According to HSE, the Pb3SnTe4(111) surface (P4/mmm) (outermost layer half a layer of SnTe, subsurface PbTe, from the bulk band edges) has a valence band maximum below the vacuum level of 4.37 eV.
At the HSE level, the T′-lanthanum copper oxide(001) surface (I4/mmm) (outermost layer half a layer of CuO2, subsurface La, from the bulk band edges) shows a valence band maximum below the vacuum level of 6.92 eV.
At the r²SCAN+U level, the Mg2NiTa2O8(110) surface (C2/c) (outermost layer O, subsurface O, from the bulk band edges) shows a valence band maximum below the vacuum level of 7.13 eV.
At the r²SCAN+U level, the divanadium trioxide(011) surface (Iba2) (outermost layer VO2, subsurface V2O2, from the bulk band edges) shows a valence band maximum below the vacuum level of 4.33 eV.
According to r²SCAN, the ordered AgBSe1.5S0.5(001) surface (C2) (outermost layer half a layer of S, subsurface B, from the bulk band edges) has a valence band maximum below the vacuum level of 5.87 eV.
According to HSE, the ordered In1.5Ga0.5O3(11-20) surface (R-3) (outermost layer In, subsurface O, from the bulk band edges) has a valence band maximum below the vacuum level of 6.88 eV.
At the r²SCAN level, the beta-tantalum oxide nitride(100) surface (outermost layer O, subsurface Ta, from the bulk band edges) shows a valence band maximum below the vacuum level of 7.30 eV.
According to HSE, the Na2Ba2B10O17(OH)2(201) surface (C2) (outermost layer half a layer of Na2O2, subsurface B, from the bulk band edges) has a valence band maximum below the vacuum level of 7.16 eV.
According to r²SCAN, the ordered PbZr0.5Ti0.5O3(110) surface (P4mm) (outermost layer half a layer of Pb2O2, subsurface ZrTiO4, from the bulk band edges) has a valence band maximum below the vacuum level of 5.81 eV.
At the r²SCAN level, the CaIr2P2(10-10) surface (P3221) (outermost layer P, subsurface Ir, from the bulk band edges) shows a valence band maximum below the vacuum level of 4.85 eV.
At the r²SCAN level, the barium yttrium oxide(100) surface (Fd-3m) (outermost layer half a layer of Ba, subsurface 2 O, from the bulk band edges) shows a valence band maximum below the vacuum level of 4.49 eV.
At the r²SCAN+rVV10 level, the BaGa2Sb2(100) surface (Pnma) (outermost layer GaSb, subsurface Sb, from the bulk band edges) shows a valence band maximum below the vacuum level of 4.63 eV.
At the r²SCAN+U level, the SrVO3(001) surface (P21/m) (outermost layer O, subsurface Sr, from the bulk band edges) shows a valence band maximum below the vacuum level of 3.74 eV.
At the HSE level, the Ag2MgGeS4(112) surface (I-4) (outermost layer S, subsurface 2 S, from the bulk band edges) shows a valence band maximum below the vacuum level of 7.06 eV.
According to HSE, the (010) surface of KNp(SO4)2 (P-1) (ending in O over O and K, from the bulk band edges) has a valence band maximum below the vacuum level of 5.84 eV.
According to HSE, the (311) surface of LiZnN (F-43m) (ending in half a plane of Li over N, from the bulk band edges) has a valence band maximum below the vacuum level of 3.56 eV.
According to r²SCAN+rVV10, the tetradymite-type Sb2Te2Se(0001) surface (outermost layer Te, subsurface Sb, from the bulk band edges) has a valence band maximum below the vacuum level of 4.63 eV.
At the HSE level, the Hf3SiO8(112) surface (I-42m) (outermost layer 3 O, subsurface O and Hf3Si, from the bulk band edges) shows a valence band maximum below the vacuum level of 9.39 eV.
According to r²SCAN, the (001) surface of K3HSe2O8 (C2/c) (ending in half a plane of K over K and 2 O, from the bulk band edges) has a valence band maximum below the vacuum level of 6.22 eV.
At the r²SCAN level, the BaPr2ZnO5(112) surface (I4/mcm) (outermost layer half a layer of Zn2O2, subsurface O, from the bulk band edges) (remark: 4f levels left out) shows a valence band maximum below the vacuum level of 4.94 eV.
According to r²SCAN+U, the LaNiB3O7(001) surface (Cmme) (outermost layer half a layer of B, subsurface 2 B and 5 O, from the bulk band edges) has a valence band maximum below the vacuum level of 7.21 eV.
According to HSE, the (10-14) surface of calcite-type FeBO3 (R-3c) (ending in O over FeBO, from the bulk band edges) has a valence band maximum below the vacuum level of 8.58 eV.
According to HSE, the (210) surface of Ba6ZrS8 (Fm-3m) (ending in S over Ba2ZrS2, from the bulk band edges) has a valence band maximum below the vacuum level of 5.50 eV.
At the r²SCAN level, the K4(H6TeO6)(P4O12)·2H2O(001) surface (C2/c) (outermost layer 2 H, subsurface HO2 (out of KH2O3), O and Te, from the bulk band edges) shows a valence band maximum below the vacuum level of 6.87 eV.